HSE06 on r²SCAN geometries gives a Ga atom (bonded to 4 O; 2.78 Å from the defect) at interstitial H (charge -1; as a hydroxyl; nearest metals Ga at 2.6 Å, Ga at 2.6 Å, Ga at 2.8 Å, Ga at 3.4 Å and Zn at 3.4 Å) in a-In–Ga–Zn–O with cation ratio In:Ga:Zn = 2:3:1 (remark: such values missed their lab check; a learned potential made the glass; it may ionize in a larger cell; metals trap two of the electrons, and in HSE06 such forms are almost never as stable as charge +1) a NQCC C_Q for Ga-71 of 15.5 MHz. LAK on r²SCAN geometries gives a Ga atom (neighbours O at 1.89, 1.90, 1.92 and 1.92 Å; H at 1.74 Å; nearest metal In at 2.97 Å; 1.74 Å from the defect) at interstitial H (charge -1; as H on metal; nearest metals Ga at 1.7 Å, In at 1.9 Å, Ga at 2.9 Å, Ga at 3.0 Å and In at 3.5 Å) in amorphous InGaO_x (In/Ga = 1/1) (remark: such values missed their lab check; a learned potential made the glass; usually not the lowest form at this charge) a NQCC C_Q for Ga-71 of 9.9 MHz and an asymmetry parameter of the nuclear quadrupole interaction of 0.37.